DFT results

Compound & Case & Theory & Remark & Result \\
\hline
Si(110), with one H on each top Si atom & etch step Br2(g) → Br (held as an anion, near the surface but with no covalent bond to it) + Br (on the site's own Si and its neighbour Si), with the surface's Si-Si (the named bond) parted (the first reaction of Br2 near the Si-Si chain bond of (*Si)(*SiH)SiBr2; once the site has reacted with 1 HBr), 1.25 nm² cell & r2SCAN+rVV10 & not checked against measurements & reactant adsorption energy (negative if bound) -0.39 eV; energy of the product state with respect to the non-interacting reactants -0.17 eV \\
Ge(110) surface with Cl termination & reaction PH3(g) + Cl* → PH2* + HCl(g) (exchange with a surface group; the two bonds swap partners) at a surface Ge atom, 1.36 nm² supercell & HSE06-D3(BJ)//r2SCAN+rVV10 & not checked against measurements; includes the strain of a crowded layer & adsorption energy before reaction (negative if bound) -0.18 eV; energy of the separated products relative to the separated reactants 0.01 eV; energy of the adsorbed products relative to the separated reactants, before desorption -0.20 eV; ΔE_des of the gaseous product 0.22 eV \\
low-cristobalite SiO2(101) carrying 4.9 single (Q³) SiOH groups per 100 Å² & reaction O-H* + SiHMe3 → O-SiMe3* + H2 (first ligand exchange), cell area 1.63 nm² & RPBE//r2SCAN+rVV10 & not checked against measurements & reactant adsorption energy (negative if bound) 0.16 eV; reaction energy with reactants and products at infinite separation -0.66 eV; reaction energy ΔEr before product desorption, referenced to the separated reactants -0.62 eV; energy required to desorb the gaseous product -0.03 eV \\
β-Si3N4(0001) surface with 6.0 NH2/nm² and 6.0 NH/nm² & reaction N-H* + Ge(OMe)4 → N-Ge(OMe)3* + MeOH (first ligand exchange), cell area 1.50 nm² & rev-vdW-DF2//r2SCAN+rVV10 & not checked against measurements & reactant adsorption energy (negative if bound) -0.70 eV; reaction energy with reactants and products at infinite separation -0.35 eV; ΔE_rxn (separated reactants → separated products, best site found) -0.40 eV; reaction energy ΔEr before product desorption, referenced to the separated reactants -0.62 eV; energy required to desorb the gaseous product 0.27 eV \\